Calculated properties

- Ca8As5At in I-4: r²SCAN+rVV10 mean Bader basin volume (Ca) 14.8 Å³, mean Bader basin volume (As) 41.3 Å³, mean Bader basin volume (At) 44.8 Å³
- C<sub>16</sub>H<sub>14</sub>Cl<sub>2</sub>N<sub>2</sub> in P-1: r²SCAN+rVV10 mean Bader basin volume (C) 9.6 Å³, mean Bader basin volume (H) 6.4 Å³, mean Bader basin volume (N) 10.7 Å³, mean Bader basin volume (Cl) 30.7 Å³
- MnRb<sub>3</sub>H<sub>8</sub> in P6<sub>3</sub>mc: r2SCAN meta-GGA mean Bader basin volume (Rb) 28.7 Å³, mean Bader basin volume (Mn) 10.7 Å³, mean Bader basin volume (H) 11.5 Å³
- orthorhombic HoPd2Si in Pnma: r2SCAN meta-GGA mean Bader basin volume (Ho) 15.4 Å³, mean Bader basin volume (Pd) 19.6 Å³, mean Bader basin volume (Si) 14.4 Å³
- Gd2Co3Ga9 in Cmcm: r2SCAN meta-GGA mean Bader basin volume (Gd) 16.8 Å³, mean Bader basin volume (Co) 14.3 Å³, mean Bader basin volume (Ga) 15.7 Å³
- Pt<sub>5</sub>TaTi<sub>6</sub> in P2/m: r2SCAN meta-GGA mean Bader basin volume (Ti) 9.8 Å³, mean Bader basin volume (Ta) 18.9 Å³, mean Bader basin volume (Pt) 22.4 Å³
- IrGe in Pnma: r2SCAN meta-GGA mean Bader basin volume (Ir) 18.5 Å³, mean Bader basin volume (Ge) 12.7 Å³
- Sn<sub>2</sub>Ga<sub>2</sub>Sr<sub>3</sub> in Immm: r2SCAN meta-GGA mean Bader basin volume (Sr) 22.3 Å³, mean Bader basin volume (Ga) 28.5 Å³, mean Bader basin volume (Sn) 46.5 Å³
- TaYSr<sub>2</sub>O<sub>6</sub> in I4/m: r2SCAN meta-GGA mean Bader basin volume (Sr) 17.0 Å³, mean Bader basin volume (Y) 11.8 Å³, mean Bader basin volume (Ta) 8.8 Å³, mean Bader basin volume (O) 14.4 Å³
- AlTaZrC in P-6m2: r2SCAN meta-GGA mean Bader basin volume (Zr) 14.1 Å³, mean Bader basin volume (Ta) 15.4 Å³, mean Bader basin volume (Al) 20.7 Å³, mean Bader basin volume (C) 12.3 Å³
- Zn<sub>2</sub>Pd<sub>4</sub>MgLa in R-3m: r2SCAN meta-GGA mean Bader basin volume (La) 22.2 Å³, mean Bader basin volume (Mg) 5.2 Å³, mean Bader basin volume (Pd) 21.5 Å³, mean Bader basin volume (Zn) 13.9 Å³
- Zn<sub>3</sub>NiMg<sub>4</sub> in P4/mmm: r2SCAN meta-GGA mean Bader basin volume (Mg) 6.1 Å³, mean Bader basin volume (Ni) 24.7 Å³, mean Bader basin volume (Zn) 27.2 Å³
- C<sub>6</sub>H<sub>14</sub>F<sub>4</sub>N<sub>2</sub>O<sub>2</sub>Zr in P-1: r²SCAN+rVV10 mean Bader basin volume (N) 11.3 Å³, mean Bader basin volume (H) 5.6 Å³, mean Bader basin volume (Zr) 9.7 Å³, mean Bader basin volume (C) 8.1 Å³, mean Bader basin volume (O) 14.8 Å³, mean Bader basin volume (F) 15.8 Å³
- Ca2Ir4Ge3Sb in P-4m2: r2SCAN meta-GGA mean Bader basin volume (Ca) 13.3 Å³, mean Bader basin volume (Ir) 23.8 Å³, mean Bader basin volume (Ge) 15.6 Å³, mean Bader basin volume (Sb) 19.2 Å³
- Au<sub>14</sub>AgPd in Amm2: r2SCAN meta-GGA mean Bader basin volume (Pd) 15.9 Å³, mean Bader basin volume (Ag) 15.2 Å³, mean Bader basin volume (Au) 17.6 Å³
- Zn<sub>2</sub>Na<sub>14</sub>S<sub>9</sub> in P-3: r2SCAN meta-GGA mean Bader basin volume (Na) 10.3 Å³, mean Bader basin volume (Zn) 14.4 Å³, mean Bader basin volume (S) 44.1 Å³
- hcp Kr in P6<sub>3</sub>/mmc: r²SCAN+rVV10 mean Bader basin volume (Kr) 42.1 Å³
- VLaN<sub>2</sub> in C2: r2SCAN meta-GGA mean Bader basin volume (La) 20.5 Å³, mean Bader basin volume (V) 11.0 Å³, mean Bader basin volume (N) 14.4 Å³
- SrCaTe2 in P63/mmc: r²SCAN+rVV10 mean Bader basin volume (Sr) 21.4 Å³, mean Bader basin volume (Ca) 14.9 Å³, mean Bader basin volume (Te) 51.0 Å³
- CuNi<sub>3</sub>La<sub>2</sub>As<sub>4</sub> in P-4m2: r2SCAN meta-GGA mean Bader basin volume (La) 20.5 Å³, mean Bader basin volume (Ni) 13.3 Å³, mean Bader basin volume (Cu) 13.2 Å³, mean Bader basin volume (As) 19.7 Å³
- Fe<sub>3</sub>Ta<sub>4</sub> in P6/mmm: r2SCAN meta-GGA mean Bader basin volume (Ta) 16.0 Å³, mean Bader basin volume (Fe) 13.6 Å³
- Ir<sub>3</sub>Rh<sub>3</sub>La<sub>2</sub>B<sub>4</sub> in P2/m: r2SCAN meta-GGA mean Bader basin volume (La) 18.1 Å³, mean Bader basin volume (Rh) 15.5 Å³, mean Bader basin volume (Ir) 17.3 Å³, mean Bader basin volume (B) 7.7 Å³
- ZrSe<sub>2</sub> in P6<sub>3</sub>/mmc: r²SCAN+rVV10 mean Bader basin volume (Zr) 13.6 Å³, mean Bader basin volume (Se) 31.3 Å³
- Co<sub>4</sub>CaSi<sub>6</sub> in I-42m: r2SCAN meta-GGA mean Bader basin volume (Ca) 11.5 Å³, mean Bader basin volume (Co) 13.1 Å³, mean Bader basin volume (Si) 14.2 Å³
- C4H24Cl7LuN4 in Pba2: r²SCAN+rVV10 mean Bader basin volume (N) 13.3 Å³, mean Bader basin volume (H) 4.7 Å³, mean Bader basin volume (Lu) 13.1 Å³, mean Bader basin volume (C) 10.0 Å³, mean Bader basin volume (Cl) 33.5 Å³
- Tl2AgMgBr5 in Cmc21: r²SCAN+rVV10 mean Bader basin volume (Tl) 30.3 Å³, mean Bader basin volume (Ag) 22.7 Å³, mean Bader basin volume (Mg) 6.2 Å³, mean Bader basin volume (Br) 34.5 Å³
- Co<sub>6</sub>Fe in R-3: r2SCAN meta-GGA mean Bader basin volume (Fe) 10.7 Å³, mean Bader basin volume (Co) 11.2 Å³
- Cu<sub>4</sub>RhLa in Cmmm: r2SCAN meta-GGA mean Bader basin volume (La) 20.4 Å³, mean Bader basin volume (Rh) 19.7 Å³, mean Bader basin volume (Cu) 13.4 Å³
- RuP3O9 in C2/c: r2SCAN meta-GGA mean Bader basin volume (Ru) 12.0 Å³, mean Bader basin volume (P) 2.8 Å³, mean Bader basin volume (O) 15.4 Å³
- AlGa<sub>2</sub>SrGe in Imm2: r2SCAN meta-GGA mean Bader basin volume (Sr) 19.6 Å³, mean Bader basin volume (Ga) 22.5 Å³, mean Bader basin volume (Al) 13.9 Å³, mean Bader basin volume (Ge) 28.7 Å³
- Pd<sub>2</sub>La<sub>5</sub>Ge in I4/mcm: r2SCAN meta-GGA mean Bader basin volume (La) 26.3 Å³, mean Bader basin volume (Pd) 29.2 Å³, mean Bader basin volume (Ge) 36.0 Å³
- Mn3Cr5O16 in Cm: r²SCAN+U mean Bader basin volume (Mn) 6.8 Å³, mean Bader basin volume (Cr) 6.9 Å³, mean Bader basin volume (O) 12.0 Å³